First-principles data

We ran r²SCAN on Sc3Ga3Al in #12 and found that its magnetic moment is 0.0 Bohr magnetons per atom. When Fr2Pd3NpS6 in #69 is calculated with r2SCAN+rVV10, the magnetic moment is 0.0 Bohr magnetons per atom. We ran r²SCAN on TiVMn2 in P4/mmm and found that its magnetic moment is 0.2 Bohr magnetons per atom. We ran r²SCAN on NiRh5Ir6 in #71 and found that its magnetic moment is 0.1 Bohr magnetons per atom. When Rb2TiF5 in #71 is calculated with r2SCAN+U, the magnetic moment is 0.0 Bohr magnetons per atom. When (NH4)2ReCl6 in #225 is calculated with r2SCAN+rVV10, the magnetic moment is 0.0 Bohr magnetons per atom. We ran r2SCAN+U+rVV10 on TlGeVBr6 in P312 and found that its magnetic moment is 0.2 Bohr magnetons per atom. We ran r²SCAN on NiRh4ZnIn2 in #123 and found that its magnetic moment is 0.3 Bohr magnetons per atom. When Cs2KGdF6 in #87 is calculated with r²SCAN, the magnetic moment is 0.7 Bohr magnetons per atom. We ran r2SCAN+rVV10 on Tl3PaV2Se6 in #12 and found that its magnetic moment is 0.0 Bohr magnetons per atom. When InSnVF6 in #1 is calculated with r2SCAN+U+rVV10, the magnetic moment is 0.2 Bohr magnetons per atom. When Hf2TiAs3 in #164 is calculated with r²SCAN, the magnetic moment is 0.0 Bohr magnetons per atom. We ran r²SCAN on VPd5Pt6 in #65 and found that its magnetic moment is 0.0 Bohr magnetons per atom. When LuNpO3 in #62 is calculated with r2SCAN+U, the magnetic moment is 0.0 Bohr magnetons per atom. We ran r²SCAN on Zr2Fe2Al in #71 and found that its magnetic moment is 0.0 Bohr magnetons per atom. We ran r²SCAN on YFe3 in #166 and found that its magnetic moment is 1.6 Bohr magnetons per atom. When YFe3 (R-3m) is measured, the saturation moment per atom is 1.25 μB. We ran r2SCAN+U on Sr3FeNb2O9 in #2 and found that its magnetic moment is 0.0 Bohr magnetons per atom. When CaRuVO6 in #163 is calculated with r²SCAN, the magnetic moment is 0.0 Bohr magnetons per atom. When AgMoBr6 in #148 is calculated with r2SCAN+U+rVV10, the magnetic moment is 0.1 Bohr magnetons per atom. We ran r²SCAN on ZrFeZn in #74 and found that its magnetic moment is 0.5 Bohr magnetons per atom. We ran r2SCAN+U on Ag5Co3F12 in #189 and found that its magnetic moment is 0.5 Bohr magnetons per atom. When NaMnCrF6 in #150 is calculated with r2SCAN+U, the magnetic moment is 0.7 Bohr magnetons per atom. Experimentally, NaMnCrF6 (phase not stated) has a saturation moment per atom of 0.67 μB (4.2 K). We ran r²SCAN on YCrAl5 in P4/mmm and found that its magnetic moment is 0.4 Bohr magnetons per atom. When Rb2AgF6 in #12 is calculated with r²SCAN, the magnetic moment is 0.0 Bohr magnetons per atom.